reaction Ru(EtCp)(dmpd)* + O* → Ru(CH3C(CH2)CHC(CH2)CH2)(EtCp)* + OH* on Ru(10-15) precovered with 5.9 O per nm², 1.69 nm² cell, dmpd: 2,4-dimethylpentadienyl; harmonic transition-state theory on optB88-vdW//rev-vdW-DF2 (remark: the same calculation in rev-vdW-DF2 missed its lab check on clean surfaces' barriers; the layer rearranges into a higher form than its reference, and a lower one may exist; the barrier may be far too high, as the path may not begin at the reactant's lowest pose; the search may have missed a lower arrangement of the layer; may be too fast, as any rise to the separated fragments isn't counted); log10 of the forward rate coefficient in s⁻¹ per surface site at 200 °C, for unit coverages of the reactants: -12.8; log10 of the forward rate coefficient in s⁻¹ per surface site at 300 °C, for unit coverages of the reactants: -8.5; log10 of the forward rate coefficient in s⁻¹ per surface site at 400 °C, for unit coverages of the reactants: -5.5
scission of surface-bound Ir(CH$_{2}$CHCH$_{2}$)$_{2}$(CH$_{2}$CHCH) into surface-bound Ir(CH$_{2}$CHCH$_{2}$)$_{2}$ and CH$_{2}$CHCH on Ir(100); harmonic transition-state theory on optB88-vdW//rev-vdW-DF2 (remark: the same calculation in rev-vdW-DF2 missed its lab check on barriers); log10 of the forward rate constant in s⁻¹ at 200 °C: 10.2; log10 of the forward rate constant in s⁻¹ at 300 °C: 10.7; log10 of the forward rate constant in s⁻¹ at 400 °C: 11.2; log10 of the reverse rate coefficient in s⁻¹ per surface site at 300 °C, for unit coverages of the reacting species: 4.0
elementary step MoF$_{6}$* → MoF$_{5}$* + F* on B-covered Mo(321) with 16.2 preadsorbed B atoms per nm², 1.11 nm² cell; harmonic transition-state theory on rev-vdW-DF2 (remark: this method missed its lab check on clean surfaces' barriers; the surface itself rearranges; the search may have missed a lower arrangement of the layer; DFT didn't follow the whole path; may be too fast, as any rise to the separated fragments isn't counted); log10 of the forward rate constant in s⁻¹ at 200 °C: 1.2; log10 of the forward rate constant in s⁻¹ at 300 °C: 3.1; log10 of the forward rate constant in s⁻¹ at 400 °C: 4.4; log10 γ at 300 °C, γ = reaction probability per gas-surface collision: 0.0
reaction SiH$_{3}$CH$_{3}$* → SiH$_{2}$CH$_{3}$* + H* on Si-terminated CoSi$_{2}$(111) precovered with 4.0 (Cp) per nm², 1.49 nm² cell; harmonic transition-state theory on rev-vdW-DF2 (remark: this method missed its lab check on clean surfaces' barriers; the layer has a lower arrangement that the search missed; the barrier may be too high, as the path starts above the reactants' lowest state; the saddle is mainly another motion than the bond's breaking); log10 of the forward rate constant in s⁻¹ at 200 °C: -2.1; log10 of the forward rate constant in s⁻¹ at 300 °C: 0.2; log10 of the forward rate constant in s⁻¹ at 400 °C: 1.8; log10(reaction probability per collision from the gas) at 300 °C, site blocking by the layer ignored: -12.3